First-principles data

r2SCAN meta-GGA predicts that Ir2AcBa3O9 [P63/mmc] has a plasma frequency ωp of 0.76 eV, a Fermi velocity vF (rms) of 1.09 ×10⁵ m/s, a ρ0λ product of 98.5 ×10⁻¹⁶ Ω m², a lowest plasma frequency ωp of 0.74 eV, an ωp,max of 0.79 eV and a ρλ along the most favorable axis of 90.8 ×10⁻¹⁶ Ω m². r2SCAN meta-GGA gives GaCuPdNi [I-4m2] a plasma frequency ωp of 6.66 eV, a Fermi velocity vF (rms) of 8.88 ×10⁵ m/s, a ρ0λ product of 9.96 ×10⁻¹⁶ Ω m², a lowest plasma frequency ωp of 5.64 eV, an ωp,max of 8.34 eV and a ρλ along the most favorable axis of 6.45 ×10⁻¹⁶ Ω m². r2SCAN meta-GGA gives Fe7Pt [Im-3m] a plasma frequency ωp of 5.67 eV, a Fermi velocity vF (rms) of 6.96 ×10⁵ m/s, a ρ0λ product of 13.2 ×10⁻¹⁶ Ω m² and a charge-current spin polarization Pj of 72 %. r2SCAN meta-GGA predicts that NiSc2P2 [P63/mmc] has a plasma frequency ωp of 2.70 eV, a Fermi velocity vF (rms) of 3.56 ×10⁵ m/s, a ρ0λ product of 25.7 ×10⁻¹⁶ Ω m², a lowest plasma frequency ωp of 1.76 eV, an ωp,max of 3.06 eV and a ρλ along the most favorable axis of 20.0 ×10⁻¹⁶ Ω m².